DFT results

3C-silicon carbide [F-43m, no. 216], substitutional iridium on the carbon site (Ir(C)), charge +1, no free-carrier scattering, 1e20 defects/cm³; PBEsol (partly with r²SCAN force constants) + T-matrix and Boltzmann transport (remark: the same calculation in r2SCAN missed its lab check on dopants that give free carriers; the defect's scattering is probably a little low; from a small supercell, whose images affect the defect strongly); κL (300 K, defect IFC perturbation only) 271 W/(m·K)